First-principles data

Task: estimate the ωB97M-V/SMD//B3LYP-D4 with no outer waters result for the aqueous conversion of [Sr(C2H4O7P2)(H2O)5]²⁻ (distorted square antiprismatic, singlet, ligand bound by 1 alcohol OH and 2 phosphoryl O, protonated at coordinated alcohol O) to [Sr(C2H5O7P2)(OH)(H2O)6]²⁻ (square antiprismatic, singlet, ligand bound by 1 phosphoryl O, protonated at alcohol O and phosphoryl O) (balanced by liquid water; ligand, in any protonation state: 1-hydroxyethane-1,1-diphosphonate) (remark: not checked against measurements).
Answer: ΔG° at 25 °C 46.7 kJ/mol

Task: estimate the HSE06-D3(BJ)//r2SCAN+rVV10 result for the reaction AsH3(g) → AsH2* + H* (dissociative adsorption) at the two atoms of one dimer (bare Si and bare Si) on clean silicon (001) 2×1 surface with one tin atom in the nearest like top-layer site not bonded to the site (2.36 nm² surface cell) (remark: not checked against measurements).
Answer: overall reaction energy, from the separated reactants to the product -2.55 eV